Computed values

| formula | symmetry | method | computed E_g [eV] |
|---|---|---|---|
| F8KRe | P4/nmm | HSE06 | 3.64 |